Computed values

Formula & Space group & System & Theory & Remark & Formation energy per atom [eV/atom] & expt. \\
\hline
monoclinic ZrGa$_2$F$_8$ & C2/m & - & HSE06 & - & -3.08 & - \\
Zn2Co2CuO5 & Amm2 & - & PBEsol & - & -0.75 & - \\
orthorhombic Sc$_3$Hf$_2$NbIr$_6$ & Cmmm & - & MACE-MPA-0 (machine-learned potential) & - & -0.87 & - \\
tetragonal CaScIn$_6$ & P4/mmm & - & HSE06 & doubtful: it includes the strain energy of another functional's geometry & -0.36 & - \\
cubic USn & Pm$\bar{3}$m & - & HSE06 & - & -0.33 & - \\
tetragonal CaLaNi$_4$Ge$_4$ & P4/mmm & - & HSE06 & - & -0.63 & - \\
orthorhombic CePt & Cmcm & - & AM05 & doubtful: it includes the strain energy of another functional's geometry & -0.95 & formation enthalpy = -207.6 kJ/mol, or -1.076 eV/atom (298 K, high temperature calorimetry) \\
rhombohedral ordered In$_{0.6}$Al$_{0.4}$P$_{0.4}$Sb$_{0.6}$ & R3m & - & SOGGA & - & -0.07 & - \\
monoclinic GdY$_3$Al$_4$O$_{12}$ & Pm & - & r2SCAN & - & -3.63 & - \\
monoclinic Cu$_2$SiTe$_3$ & Cm & Cm ordered phase & PET-MAD-S 1.6 (machine-learned potential) & - & -0.05 & - \\
monoclinic Y$_6$O$_3$N$_2$ & C2/m & - & HSE06 & - & -2.28 & - \\
trigonal Pd$_5$Ni$_2$Si$_2$Ge$_2$ & P3m1 & - & LDA & - & -0.39 & - \\
orthorhombic FeCuGe & Cmcm & - & PBEsol & - & 0.03 & - \\
cubic ordered Ta$_{0.75}$Nb$_{0.25}$Al$_3$ & Im$\bar{3}$m & - & rev-vdW-DF2 & - & -0.18 & - \\
monoclinic CGeSi$_3$ & C2/m & - & SOGGA11 & - & 0.27 & - \\
CdBe2HgSe4 & I-42m & - & PBEsol & - & -0.52 & - \\
tetragonal Hf$_5$Zn$_3$ & P4/mmm & - & PBEsol & - & -0.19 & - \\
trigonal ordered Sc$_{0.125}$Al$_{0.75}$Ga$_{0.125}$N & P3m1 & - & PET-MAD-S 1.6 (machine-learned potential) & - & -1.52 & - \\
orthorhombic Mn$_2$V$_2$Cr$_3$Ru & Pmmm & - & LDA & doubtful: it includes the strain energy of another functional's geometry & -0.02 & - \\
orthorhombic WCo$_5$ & Cmmm & - & PBEsol & - & 0.03 & - \\
CrPt9Ag2 & P4/mmm & - & MACE-MPA-0 (machine-learned potential) & - & -0.06 & - \\
Pt2NiIrAl6 & P3m1 & - & vdW-DF2 & doubtful: it includes the strain energy of another functional's geometry & -0.83 & - \\
monoclinic Nb$_2$InO$_6$ & C2/m & - & SevenNet-0 (machine-learned potential) & - & -2.26 & - \\
tetragonal MnFe$_4$Co$_2$Pt & I4/mmm & - & rVV10 & - & 0.03 & - \\